First-principles data

At the HISS level, a titanium vacancy (VTi) in rutile (titanium dioxide) (net spin 1 μB at charge -3 and 0 μB at charge -4) (remark: one charge is never the lowest (negative U); depends on the cell's size; the host also self-traps holes; such values missed their lab check) shows a vertical valence-band-to-defect transition energy, initial charge -3 of 2.71 eV.
According to DD-r2SCAN, the gallium-hydrogen pair (Ga_{Al}–H_{i}) in alpha-alumina (net spin 1 μB at charge -2 and 0 μB at charge -3, in a metastable form at charge -2) (remark: it has rearranged away from the named sites; the pair isn't bound at some charges; such values missed their lab check) has an E_opt (vertical), electron photoionization to the conduction band from charge -3 of 3.65 eV and an Eem^vert (h⁺ capture, initial q = -3) of 6.50 eV.